With SevenNet-l3i5 (machine-learned potential), we obtain for a (010)-oriented surface of Ba2CaMoO6 [C2/m] (thickness t = 11.7 Å) a surface energy σ of 0.8 J m⁻². With DFT-PBEsol, we obtain for a (110)-oriented surface of Ti8N3O2 [C2/m] (thickness t = 15.1 Å) a surface energy σ of 2.2 J m⁻². Calculations on a (11-20)-oriented surface of Ir3Co [R-3m] (thickness t = 4.0 Å) with MACE-MPA-0 (machine-learned potential) yield a surface energy σ of 2.7 J m⁻². With PBEsol+D3, we obtain for a (010)-oriented surface of Ag2TeS3 [Cc] (thickness t = 17.0 Å) (remark: doubtful: it includes the strain energy of another functional's geometry) a surface energy σ of 0.5 J m⁻². With DFT-PBEsol, we obtain for a (001)-oriented surface of Pd3Se4 [C2/m] (thickness t = 11.1 Å) a surface energy σ of 1.0 J m⁻². With r2SCAN+SOC, we obtain for a (101)-oriented surface of Ca3W2N6 [I4/mmm] (thickness t = 3.8 Å) (remark: doubtful: it includes the strain energy of another functional's geometry) a surface energy σ of 1.0 J m⁻². Calculations on a (110)-oriented surface of Ti2RuAu [P4/mmm] (thickness t = 4.3 Å) with DFT-HSE06 (remark: doubtful: it includes the strain energy of another functional's geometry) yield a surface energy σ of 1.8 J m⁻². Calculations on a (11-20)-oriented surface of CsClF6 [R-3] (thickness t = 11.8 Å) with DFT-r2SCAN yield a surface energy σ of 0.1 J m⁻². Calculations on the (100) surface of In3GaAl2N6 [C2] (5.0 Å film) with DFT-HSE06 yield a surface energy σ of 1.9 J m⁻². With DFT (LDA), we obtain for a (111)-oriented surface of Cs2BiF6 [Fm-3m] (thickness t = 16.1 Å) (remark: doubtful: it includes the strain energy of another functional's geometry) a surface energy σ of 0.1 J m⁻². Calculations on a (11-20)-oriented surface of Ge5S2Se2Te [R3m] (thickness t = 3.9 Å) with DFT-HSE06 yield a surface energy σ of 0.1 J m⁻². With DFT-r2SCAN, we obtain for a (001)-oriented surface of Zr2CoGe [P2_1/m] (thickness t = 6.9 Å) a surface energy σ of 1.8 J m⁻². Calculations on the (010) surface of Sc3As2S [Immm] (8.0 Å film) with DFT-HSE06 (remark: doubtful: it includes the strain energy of another functional's geometry) yield a surface energy σ of 0.7 J m⁻². With DFT-HSE06, we obtain for a (110)-oriented surface of Sc4ZrZn [P4/mmm] (thickness t = 6.8 Å) (remark: doubtful: it includes the strain energy of another functional's geometry) a surface energy σ of 1.4 J m⁻². Calculations on the (10-10) surface of Y3AsS2 [P-3m1] (6.8 Å film) with vdW-DF2 (remark: doubtful: it includes the strain energy of another functional's geometry) yield a surface energy σ of 1.1 J m⁻². Calculations on a (111)-oriented surface of PuRh3 [Pm-3m] (thickness t = 9.1 Å) with DFT-PBEsol yield a surface energy σ of 2.1 J m⁻². With PET-MAD-S 1.6 (machine-learned potential), we obtain for a (100)-oriented surface of Nb2RuSi2 [P4/mbm] (thickness t = 9.1 Å) a surface energy σ of 2.7 J m⁻². With MACE-MPA-0 (machine-learned potential), we obtain for a (11-20)-oriented surface of Si4CGe3 [P3m1] (thickness t = 5.5 Å) a surface energy σ of 0.6 J m⁻². Calculations on the (110) surface of Zr4TiZn [P4/mmm] (6.5 Å film) with SG4 (remark: doubtful: it includes the strain energy of another functional's geometry) yield a surface energy σ of 1.7 J m⁻². With MS1, we obtain for a (110)-oriented surface of bismuth dioxide [C2/c] (thickness t = 15.4 Å) (remark: doubtful: it includes the strain energy of another functional's geometry) a surface energy σ of 0.8 J m⁻². With DFT (LDA), we obtain for a (100)-oriented surface of CaMgBi [I4/mmm] (thickness t = 4.5 Å) (remark: doubtful: it includes the strain energy of another functional's geometry) a surface energy σ of 0.9 J m⁻². Calculations on the (010) surface of La6GeTe3S2 [C2/m] (6.4 Å film) with r2SCAN+D3(BJ)-ATM+SOC (remark: doubtful: it includes the strain energy of another functional's geometry) yield a surface energy σ of 0.9 J m⁻². Calculations on a (100)-oriented surface of Cs2SnCl4Br2 [I4/mmm] (thickness t = 7.5 Å) with DFT (LDA) (remark: doubtful: it includes the strain energy of another functional's geometry) yield a surface energy σ of 0.2 J m⁻². With DFT-r2SCAN, we obtain for a (11-20)-oriented surface of InGa3N2As2 [P3m1] (thickness t = 7.2 Å) (remark: doubtful: the cells may differ in a second way, such as a distortion that only some of them made, so their differences needn't come from the stated change) a surface energy σ of -0.1 J m⁻².